Ra2FePaO6 (Fm-3m, No. 225) by r2SCAN+U -> position of the highest-frequency peak in the oxygen NQR spectrum 0.369 MHz
SrZnSbBr (R-3m, No. 166) by r2SCAN + spin-orbit coupling -> electronic band gap at the r2SCAN+SOC level 0.12 eV
YIrAsO (P4/nmm, No. 129) by DFT (r2SCAN) -> cell volume per atom 16 Å³/atom
ScPd2Si3 (C2/m) by DFT (r2SCAN) -> cell volume per atom 16 Å³/atom